According to GGA-PBEsol, SrTi2Pt2 in I4/mmm (on the lattice of SrZr2Pt2) has an out-of-plane (c-axis) ρλ product of 28.43 10⁻¹⁶ Ω m².
At the GGA-PBEsol level, V<sub>4</sub>CN in P-3m1, #164 (on the lattice of Ta4CN) shows an out-of-plane (c-axis) ρλ product of 22.20 10⁻¹⁶ Ω m².
According to r²SCAN, YAgSn in P-6m2 has an out-of-plane (c-axis) ρλ product of 127.9 10⁻¹⁶ Ω m².
According to optPBE-vdW, ScIn in P4/mmm, #123 has an out-of-plane (c-axis) ρλ product of 15.02 10⁻¹⁶ Ω m².
At the r²SCAN level, Al<sub>3</sub>IrCa in I4mm, #107 shows an out-of-plane (c-axis) ρλ product of 11.71 10⁻¹⁶ Ω m².
At the GGA-PBEsol level, Zn<sub>2</sub>CaGeSi in I-4m2, #119 shows an out-of-plane (c-axis) ρλ product of 117.1 10⁻¹⁶ Ω m².
According to r²SCAN, Ag<sub>2</sub>PdSc<sub>3</sub> in P4/mmm, #123 has an out-of-plane (c-axis) ρλ product of 11.60 10⁻¹⁶ Ω m².
At the GGA-PBEsol level, Mg5Li in P-62m (on the lattice of Mg5Zn) shows an out-of-plane (c-axis) ρλ product of 11.35 10⁻¹⁶ Ω m².
At the r²SCAN level, Ag<sub>5</sub>Ca in P6/mmm, #191 shows an out-of-plane (c-axis) ρλ product of 7.831 10⁻¹⁶ Ω m².
At the GGA-PBEsol level, Sn<sub>3</sub>ZnSr in I4mm, #107 shows an out-of-plane (c-axis) ρλ product of 57.36 10⁻¹⁶ Ω m².
According to GGA-PBEsol, Cu5Ge in R32 has an out-of-plane (c-axis) ρλ product of 11.65 10⁻¹⁶ Ω m².
According to r²SCAN, ZrSn in P4/mmm has an out-of-plane (c-axis) ρλ product of 18.81 10⁻¹⁶ Ω m².
According to GGA-PBEsol, AlAg in I4<sub>1</sub>/amd, #141 has an out-of-plane (c-axis) ρλ product of 9.129 10⁻¹⁶ Ω m².
According to r²SCAN, K2SrIn in P4/mmm has an out-of-plane (c-axis) ρλ product of 23.04 10⁻¹⁶ Ω m².
According to GGA-PBEsol, CuNb<sub>4</sub>Sc in P4/mmm, #123 has an out-of-plane (c-axis) ρλ product of 19.41 10⁻¹⁶ Ω m².
According to r²SCAN, TaYB<sub>4</sub> in P6/mmm, #191 (on the lattice of YVB4) has an out-of-plane (c-axis) ρλ product of 29.79 10⁻¹⁶ Ω m².
According to r²SCAN, Zr<sub>2</sub>HfYN in P4/mmm, #123 (on the lattice of ScHfZr2N) has an out-of-plane (c-axis) ρλ product of 12.88 10⁻¹⁶ Ω m².
According to r²SCAN, Al<sub>4</sub>CuRh in P3m1, #156 has an out-of-plane (c-axis) ρλ product of 9.978 10⁻¹⁶ Ω m².
According to GGA-PBEsol, VTaB<sub>4</sub> in P6/mmm, #191 has an out-of-plane (c-axis) ρλ product of 7.968 10⁻¹⁶ Ω m².
According to r²SCAN, AlZnBaSi<sub>2</sub> in I-4m2, #119 has an out-of-plane (c-axis) ρλ product of 21.32 10⁻¹⁶ Ω m².
At the GGA-PBEsol level, Cu3Ga2Al in P4/mmm (on the lattice of Ni3Ga2Al) shows an out-of-plane (c-axis) ρλ product of 8.001 10⁻¹⁶ Ω m².
According to GGA-PBEsol, Cd<sub>2</sub>CaAs<sub>2</sub> in I4/mmm, #139 (on the lattice of CaAg2As2) has an out-of-plane (c-axis) ρλ product of 13.16 10⁻¹⁶ Ω m².
At the GGA-PBEsol level, Y2Ni2Te in P-6m2 shows an out-of-plane (c-axis) ρλ product of 25.95 10⁻¹⁶ Ω m², an isotropic Poisson ratio (VRH) of 0.351, an aggregate compressional wave velocity V<sub>P</sub> of 4.344 km/s, a polycrystalline transverse sound velocity of 2.082 km/s and a Debye temperature Θ<sub>D</sub> from the average sound velocity of 250.8 K.
At the r²SCAN level, Au2Cu3In in P-6m2 shows an out-of-plane (c-axis) ρλ product of 11.66 10⁻¹⁶ Ω m².
According to r²SCAN, NiCoGe<sub>2</sub>Si<sub>2</sub> in R-3m, #166 has an out-of-plane (c-axis) ρλ product of 18.66 10⁻¹⁶ Ω m².
According to r²SCAN, Zn<sub>2</sub>Pd<sub>3</sub>Hf in P4/mmm, #123 has an out-of-plane (c-axis) ρλ product of 18.33 10⁻¹⁶ Ω m².
At the r²SCAN level, RuTa<sub>5</sub> in P4/mmm, #123 shows an out-of-plane (c-axis) ρλ product of 20.30 10⁻¹⁶ Ω m².
At the r²SCAN level, Cd<sub>5</sub>Ca in P6/mmm, #191 (on the lattice of CaAu5) shows an out-of-plane (c-axis) ρλ product of 12.62 10⁻¹⁶ Ω m².
According to r²SCAN, Ni<sub>2</sub>CaMgP<sub>2</sub> in P-3m1, #164 has an out-of-plane (c-axis) ρλ product of 18.09 10⁻¹⁶ Ω m².
At the r²SCAN level, ZnRh<sub>3</sub> in P4/mmm, #123 shows an out-of-plane (c-axis) ρλ product of 9.761 10⁻¹⁶ Ω m².
At the r²SCAN level, LaNiCuSi2 in I-4m2 (on the lattice of ZrNiCuSi2) shows an out-of-plane (c-axis) ρλ product of 10.38 10⁻¹⁶ Ω m².
At the r²SCAN level, SrPtGa2Si in I4mm shows an out-of-plane (c-axis) ρλ product of 14.43 10⁻¹⁶ Ω m².